Formula	Symmetry	Functional	Remark	Energy of mixing from Na3OCl and Na3OBr in the Pm-3m structure [meV/atom]
Na$_{6}$O$_{2}$BrCl	Fm$\bar{3}$m	DFT (PBE)	doubtful: it includes the strain energy of another functional's geometry	0.949